Computed values

1. anatase TiO$_2$:Ge (1 Ge_Ti per 8 f.u.), space group P$\bar{4}$2m, zero stress: r²SCAN+rVV10 (remark: not checked against measurements) VBM O fraction 0.96, CBM Ti fraction 0.98
2. Ti-site-substituted SrTiO$_3$ in the perovskite structure (1 C per 4 f.u.), cell and ions fully relaxed at 0 GPa, P1: r²SCAN+rVV10 (remark: not checked against measurements) VBM O fraction 0.97, CBM Ti fraction 0.94
3. perovskite SmScO3, stress-free, space group Pnma: r²SCAN+rVV10 (remark: not checked against measurements; 4f levels left out) VBM O fraction 0.96, CBM Sc fraction 0.80, CBM Sm fraction 0.11, CBM O fraction 0.09
4. Sr-site-substituted SrTiO$_3$ in the perovskite structure (5 Ba per 8 f.u.), single SQS, zero stress, space group Cm: r²SCAN+rVV10 (remark: not checked against measurements) VBM O fraction 0.99, CBM Ti fraction 0.90, CBM O fraction 0.07